Calculated properties

PBEsol on HSE06 geometries predicts that interstitial H (charge -1; 3.1 Å into the amorphous ZrO2 from the interface; nearest its centre are H at 0.0 Å, Zr at 2.0 Å and Zr at 2.1 Å) in a stack of a-ZrO2/a-SiO2 stack (remark: atoms' shifts narrowly missed their lab check; one small model of the interface) has a defect-induced O 1s BE shift in the initial-state approximation (one atom, 2.7 Å from the defect center) of -0.05 eV, a defect-induced O 1s BE shift in the initial-state approximation (one atom, 2.8 Å from the defect center) of -0.11 eV, a defect-induced O 1s BE shift in the initial-state approximation (one atom, 3.1 Å from the defect center) of -0.19 eV, a defect-induced O 1s core-level binding energy shift (initial-state approximation, mean of 3 atoms at 3.5 Å from the defect centre) of -0.13 eV, a defect-induced Zr 3d BE shift in the initial-state approximation (one atom, 3.7 Å from the defect center) of -0.15 eV and a defect-induced O 1s BE shift in the initial-state approximation (one atom, 3.7 Å from the defect center) of -0.22 eV.
PBEsol on HSE06 geometries predicts that a Si dangling bond (backed by two Si and one O) with B in place of the Si (charge 0; 1.1 Å into the Si from the interface; nearest its centre are B at 0.0 Å, O at 1.3 Å and Si at 2.0 Å) in a stack of Si(001)–HfO2 interface (remark: atoms' shifts narrowly missed their lab check; one small model of the interface) has a defect-induced O 1s BE shift in the initial-state approximation (one atom, 3.8 Å from the defect center) of 0.00 eV, a mean initial-state Si 2p core-level shift (CLS) in binding energy due to the defect for 2 atoms at 3.9 Å from its centre (lower in value of 2 inequivalent sets there) of 0.01 eV, an average initial-state Si 2p BE shift due to the defect for the 2 atoms in the higher-valued of 2 groups 3.9 Å from its center of 0.08 eV, a defect-induced O 1s BE shift in the initial-state approximation (one atom, 3.9 Å from the defect center) of 0.11 eV and a defect-induced Si 2p BE shift in the initial-state approximation (one atom, 4.3 Å from the defect center) of -0.04 eV.
PBEsol on HSE06 geometries gives an O vacancy (charge +2; 4.1 Å into the amorphous ZrO2 from the interface; nearest its centre are O at 1.6 Å, O at 1.7 Å and Zr at 2.2 Å) in a stack of amorphous ZrO2 on amorphous Al2O3 (remark: atoms' shifts narrowly missed their lab check; one small model of the interface; includes a wider rearrangement of the stack) a defect-induced O 1s BE shift in the initial-state approximation (one atom, 1.6 Å from the defect center) of 0.32 eV, a defect-induced O 1s BE shift in the initial-state approximation (one atom, 1.7 Å from the defect center) of 0.27 eV, a defect-induced initial-state Zr 3d binding-energy shift for one atom 2.2 Å from the defect center (lower-valued of 2 site types at that distance) of 0.07 eV, a defect-induced Zr 3d core-level binding energy shift (initial-state approximation, single atom at 2.2 Å from the defect centre, higher-valued of 2 groups there) of 0.50 eV, a defect-induced O 1s BE shift in the initial-state approximation (one atom, 2.2 Å from the defect center) of 0.33 eV and a defect-induced Zr 3d BE shift in the initial-state approximation (one atom, 2.3 Å from the defect center) of 0.20 eV.
PBEsol on HSE06 geometries gives a regular Si-Si bond with added O (charge 0; 1.5 Å into the Si from the interface; nearest its centre are O at 0.4 Å, Si at 1.5 Å and Si at 1.5 Å) in a stack of SiO2 on (001) silicon (model 3) (remark: atoms' shifts narrowly missed their lab check; one small model of the interface) a defect-induced O 1s BE shift in the initial-state approximation (one atom, 5.0 Å from the defect center) of -0.08 eV and a defect-induced Si 2p BE shift in the initial-state approximation (one atom, 5.1 Å from the defect center) of -0.06 eV.